Simulation summary

PBEsol run on Sn2F3I (Cmcm), (110)-oriented surface, d_slab = 4.1 Å finished: surface energy = 0.14 J/m²